wurtzite aluminium nitride (space group P6<sub>3</sub>mc, no. 186), V<sub>N</sub>-Sc<sub>Al</sub> pair, charge 0, spin 1/2, about Cs symmetry, nucleus: Sc with 4 N at 2.08 to 2.88 Å, part of the defect and with the most spin; HSE06 (remark: not checked against measurements); C<sub>Q</sub>(⁴⁵Sc): 26.8 MHz; EFG asymmetry parameter η: 0.14
hafnium zirconate (space group Pc, no. 7), Sr<sub>Hf</sub>-Sc<sub>Hf</sub> pair, polar orthorhombic phase, Hf and Zr in alternate (001) planes, charge 0, spin 1/2, about C1 symmetry, nucleus: Sc with 7 O at 2.02 to 2.27 Å, part of the defect, 3.75 Å from the atom with the most spin; r2SCAN on HSE06 geometries (remark: not checked against measurements; a lower, rearranged state exists); C<sub>Q</sub>(⁴⁵Sc): 20.8 MHz
polar orthorhombic hafnium(IV) oxide (space group Pca2<sub>1</sub>, no. 29), Ti<sub>Hf</sub>-Sc<sub>Hf</sub> pair, charge 0, spin 1/2, about C1 symmetry, nucleus: Sc with 7 O at 2.05 to 2.38 Å, part of the defect, 2.38 Å from the atom with the most spin; HSE06 (remark: not checked against measurements; a lower, rearranged state exists; the electron may be partly the host's own); C<sub>Q</sub>(⁴⁵Sc): -25.2 MHz; EFG asymmetry parameter η: 0.23
rock-salt magnesium monoxide, V<sub>Mg</sub>-Sc<sub>Mg</sub> pair, charge +1, spin 1, about C2v symmetry, nucleus: Sc with 6 O at 2.04 to 2.18 Å, part of the defect, 4.6 Å from the atom with the most spin; PBEsol on HSE06 geometries (remark: not checked against measurements; HSE06, which gave the structure, may spread the hole too far); C<sub>Q</sub>(⁴⁵Sc): 7.89 MHz